Computed values

formula; functional; remark; formation energy relative to SiH4(g) and H2(g) [eV]
atomic Si adsorbed on Si-terminated tetragonal MoSi2(112); optB88-vdW//rev-vdW-DF2; the same calculation in rev-vdW-DF2 missed its lab check; -0.02